DFT results

[LDA (VWN)] RhCo [R-3m]: net moment = 0.92 μB per atom
[PW91] SnCd2Se3 [I4/mmm], +2.4% biaxial strain in the (100) plane: density of states within about 0.2 eV of the Fermi level = 0.171 states/eV per atom
[DFT (LDA)] PtAgCu4 [Cm] (remark: doubtful: it includes the strain energy of another functional's geometry): energy of formation = 0.04 eV per atom
[PET-MAD-S 1.6 (machine-learned potential)] NbMo [Pm-3m]: bulk modulus = 151 GPa
[GFN1-xTB (tight binding)] Si7C3 [R3m] (remark: doubtful: it relaxed to a cell whose proportions differ from the given one's by over 8%; without LO-TO splitting): top optical phonon = 696 cm⁻¹
[vdW-DF-cx] LaYO3 [P3m1], +3% biaxial strain in the (0001) plane: volume = 15.2 Å³ per atom
[DFT-PBEsol] In6PAs3Sb2 [P3m1], -1.2% biaxial strain in the (0001) plane: density of states within about 0.4 eV of the Fermi level = 0.468 states/eV per atom
[MACE-MPA-0 (machine-learned potential)] Zr2CN [P4/mmm], -3% uniaxial strain along [001]: energy relative to the unstrained cell = 18.33 meV/atom, uniaxial stress, positive in tension = -16.07 GPa